Simulation summary

We ran r2SCAN on Fe2AuCo2NiGa2 [P-4m2, #115] (remark: doubtful: it relaxed to a cell whose proportions differ from the given one's by over 8%) and found that its lowest ω_opt(Γ) (< 0 if imaginary) is 101.2 cm-1.
When Ti2Pt3Rh3 [R-3m] is calculated with PET-OMat-S (machine-learned potential), the lowest ω_opt(Γ) (< 0 if imaginary) is 82.47 cm-1.
We ran r2SCAN on α-UH2O4 (+3% (100) biaxial strain) and found that its lowest ω_opt(Γ) (< 0 if imaginary) is 48.66 cm-1, its mean clamped-ion dielectric constant is 3.648 and its directionally averaged long-wavelength refractive index is 1.910. Measurements on unstrained UH2O4 (β, Pbca) find a refractive index of 1.78 (at 589 nm, greatest principal value).
When TiPt3Au2 [Cmmm, #65] is calculated with PET-OMat-S (machine-learned potential), the lowest ω_opt(Γ) (< 0 if imaginary) is 78.55 cm-1.
We ran rVV10 on C4H2N2O4 [P21/c, #14] and found that its lowest ω_opt(Γ) (< 0 if imaginary) is 88.37 cm-1.
We ran SevenNet-0 (machine-learned potential) on CoPtNi2Ge2 [P4mm, #99] and found that its lowest ω_opt(Γ) (< 0 if imaginary) is -52.96 cm-1.
When SnPdTe3Se [P3m1, #156] is calculated with PET-OMAD-S (machine-learned potential), the lowest ω_opt(Γ) (< 0 if imaginary) is 42.11 cm-1.
When Pu [Fddd, #70] (+3.6% (010) biaxial strain) is calculated with LDA+SOC (remark: doubtful: it relaxed to a cell whose proportions differ from the given one's by over 8%), the lowest ω_opt(Γ) (< 0 if imaginary) is 140.0 cm-1.
We ran rev-vdW-DF2 on Ge2SeTe [P21/m] and found that its lowest ω_opt(Γ) (< 0 if imaginary) is 20.28 cm-1.
When C18H4F4N4Te4 [P-1, #2] is calculated with rVV10, the lowest ω_opt(Γ) (< 0 if imaginary) is 27.57 cm-1.
When Hf2Pd3Ag [P4mm, #99] is calculated with SevenNet-0 (machine-learned potential), the lowest ω_opt(Γ) (< 0 if imaginary) is 58.65 cm-1.
We ran PBEsol on La2Mo4O15 [P21/c, #14] and found that its lowest ω_opt(Γ) (< 0 if imaginary) is 39.35 cm-1.